Hf2ZrTi2N5 (space group Imm2), (010) surface, 4.4 Å film; r2SCAN+rVV10 (remark: doubtful: it includes the strain energy of another functional's geometry); surface energy per unit area: 1.80 J/m^2
BiPO4(001) surface (space group Cmcm), 10.8 Å thin film; GGA-PBEsol; surface energy per unit area: 0.38 J/m^2
HfNbCN (space group R3m), (11-20) surface, 4.8 Å film; r²SCAN (remark: doubtful: it includes the strain energy of another functional's geometry); surface energy per unit area: 3.18 J/m^2
TaAs(100) surface (space group I41md), 5.2 Å thin film; GGA-PBEsol (remark: doubtful: it includes the strain energy of another functional's geometry); surface energy per unit area: 2.60 J/m^2